{"compound": "AgAlS2 (silver aluminum sulfide)", "space_group": "Pna2_1", "system": "(1 0 0) slab, 16.4 Å thick film", "method": "r²SCAN", "electron affinity [eV]": 3.96}
{"compound": "CaCo4Sn6", "system": "(001)-oriented film, thickness t ≈ 9 Å (ordered-cell indices), Ge substitution at the outermost Sn sites", "method": "GGA-PBEsol", "ionization energy [eV]": 4.82}
{"compound": "ScAsTe", "space_group": "Pnma", "method": "MACE-MPA-0 (machine-learned potential)", "isotropic shear modulus μ (Hill approximation) [GPa]": 36.14, "polycrystalline Young's modulus (Hill) [GPa]": 89.72, "νH": 0.241, "vL (polycrystal) [km s⁻¹]": 4.193, "aggregate shear-wave velocity VS [km s⁻¹]": 2.449, "Debye temperature from elastic constants [K]": 285.4}
{"compound": "K2SBr3Cl3", "space_group": "Fmm2", "method": "WC", "remark": "doubtful", "orientationally averaged effective hole mass (harmonic average) [m0]": 0.968}
{"compound": "WMo2VTe8", "space_group": "P3m1", "system": "neutral vacant Te site (Va_Te) (site 4 of 8), cell size N_atoms = 36", "method": "DFT-LDA", "remark": "doubtful: the moment doesn't fit the electron count, so bands are partly filled on this k-mesh", "net spin magnetic moment per cell [μ_B]": 3.613, "largest on-site spin moment [μ_B]": 0.847}
{"compound": "CrIr4", "system": "(110)-oriented film, roughly 8 Å in thickness, a {210} face of the cubic parent, outermost iridium substituted with cobalt", "method": "SCAN+rVV10", "remark": "doubtful", "work function Φ [eV]": 4.80}
{"compound": "Sn2SiGe3", "space_group": "P1", "system": "neutral Ge vacancy (site 2 of 6), 24-atom cell", "method": "HSE", "theoretical energy gap between occupied and unoccupied states [eV]": 0.000}
{"compound": "Mg2ZnO3", "space_group": "P4/nmm", "system": "(0 0 1) slab, 12.7 Å thick film", "method": "HSE12s", "electron affinity [eV]": 2.45}
{"compound": "Heusler Ni2MnIn", "system": "(1 1 0) slab, 6.3 Å thick film", "method": "CHGNet 0.3.0 (machine-learned potential)", "surface energy per unit area [J/m^2]": 0.90}
{"compound": "Al6Ge5", "space_group": "R-3c", "system": "Ag incorporated on the Al sublattice (Ag_Al), 1 of 24 replaced", "method": "r²SCAN", "unit-cell edge length a [Å]": 11.48, "lattice parameter c [Å]": 11.69, "mean distance between the dopant and its 5 nearest neighbours [Å]": 2.722, "relative variation of the volume per atom [%]": 0.178}
{"compound": "CdCN2 (cadmium cyanamide)", "space_group": "R-3m", "system": "(11-20) slab, 8.8 Å thick film", "method": "r2SCAN+D3(BJ)", "ionization energy [eV]": 5.09}
{"compound": "hexagonal Laves phase YRu2", "method": "PET-OMat-S (machine-learned potential)", "formation energy from the elements [eV per atom]": -0.30}
{"compound": "Mn2CoZn", "space_group": "P4mm", "system": "(1 1 0) slab, 6.0 Å thick film", "method": "v2-sregTM", "electronic DOS in a window of about ±0.2 eV centered on the Fermi energy [states/eV per atom]": 0.742, "spin polarization near the Fermi level [%]": 10.23, "largest on-site spin moment [μ_B]": 3.531}
{"compound": "Ag2BC11F10", "space_group": "Cm", "system": "intermediate pair configuration", "method": "r2SCAN+D3(BJ)", "remark": "doubtful: the reference from which the result counts may be unsound", "energy of the pair relative to the two isolated defects [eV]": -2.061}
{"compound": "chalcopyrite cadmium germanium arsenide", "system": "Sb incorporated on the Ge sublattice (Sb_Ge), 1 of 10 replaced", "method": "r²SCAN", "energy of substitution [eV]": 1.14}
{"compound": "Sc4AsSbBi2", "space_group": "P2/m", "method": "BEEF-vdW", "electronic DOS in a window of about ±0.4 eV centered on the Fermi energy [states/eV per atom]": 0.249}